Simulation summary

Crystal, Case, Functional, Remark, Result
interstitial N at the coincidence interface of RuAl(110) with N-terminated TiN(111), "one solute per 1.64 nm² of interface, lattice-matched at 13:21 surface cells with a 11.3° twist, mismatch strain of 1.7% and -1.2% taken up by TiN", r²SCAN, "not checked against measurements; an idealized interface, with no sites tried inside the TiN; the host has moments that may be an artifact", "ΔE_FS of an interstitial solute, bulk RuAl site to RuAl fracture surface (negative if bound) -1.35 eV"
interstitial N at the RuAl(110)/Ti(0001) coincidence interface, "one solute atom per 1.26 nm², with Ti strained -2.2% and -4.2% to fit a 10:18 surface-cell match at 5.3° rotation", r²SCAN, "not checked against measurements; an idealized interface, with no sites tried inside the Ti; the conductor would break within itself first", free-surface segregation energy from an interstitial site in bulk RuAl (negative if bound) (solute on the Ti fracture surface) -3.31 eV